crystal & space group & case & theory & remark & electron effective mass [mₑ] \\
\hline
Cs₂CaCd₂Te₄ & No. 12 & - & HSE06 hybrid DFT & doubtful & 0.25 \\
ordered Mg₀.₅Zn₀.₅O & No. 160 & +2% biaxial strain in the (0001) plane, other dimensions held & DFT-LDA & - & 0.24 \\
H₅NBr₂ & No. 44 & - & GLLB-SC & - & 0.43 \\
Be₃CdZn₂Te₆ & No. 156 & - & r2SCAN+D3(BJ)-ATM & - & 0.33 \\
NaScOsH6 & F-43m & - & PBEsol+D3(BJ) & - & 0.81 \\
K2TeBr4I2 & I4/m & - & DFT (PBEsol) & - & 0.54 \\
RbKInF₅ & No. 47 & - & r2SCAN+D3(BJ)-ATM & - & 0.62 \\
YInCO & No. 166 & - & DFT (PBEsol) & - & 0.23 \\